First-principles data

wurtzite AlN, N-site C next to Al-site Y, charge 0, spin 1/2, about C3v symmetry, nucleus: Al with 4 N at 1.88 to 1.89 Å, 4.19 Å from the atom with the most spin, mean of 6 alike by r²SCAN on HSE06 geometries (remark: the isotropic part lacks core polarization) -> ²⁷Al isotropic hyperfine coupling constant 0.95 MHz, ²⁷Al anisotropic hyperfine constant b (A∥ = a + 2b) 0.53 MHz